ωB97X-D3(BJ) gives gaseous AlMe(hfac) (name: (hexafluoroacetylacetonato)(methyl)aluminium) a zero-point energy of 2.817 eV.
ωB97X-D3(BJ) predicts that gaseous Mg(O2CH)⁻ (singlet, anion of: (formato)magnesium) has a zero-point energy of 0.604 eV, a lowest harmonic wavenumber of 93 cm-1 and a highest harmonic wavenumber of 2900 cm-1.
ωB97X-D3(BJ) predicts that gaseous S2F10⁺ (doublet, cation of: disulfur decafluoride) has a zero-point energy of 0.980 eV.
ωB97X-D3(BJ) predicts that gaseous BCl3(SMe2)⁺ (doublet, in loosely held pieces, cation of: trichloro(dimethyl sulfide)boron) has a zero-point energy of 2.294 eV.
ωB97X-D3(BJ) predicts that gaseous RuH2(CO)4⁻ (doublet, anion of: tetracarbonyldihydridoruthenium) has a zero-point energy of 1.259 eV.
ωB97X-D3(BJ) predicts that gaseous AlCl(OtBu)⁺ (singlet, rearranged, cation of: (tert-butoxo)chloroaluminium) has a zero-point energy of 3.483 eV.
ωB97X-D3(BJ) predicts that gaseous Ta(SiH3)Cl4 (name: tetrachloro(silyl)tantalum) has a zero-point energy of 0.830 eV.
ωB97X-D3(BJ) gives gaseous AsOCl2⁻ (singlet, anion of: dichlorooxoarsenic) a zero-point energy of 0.135 eV.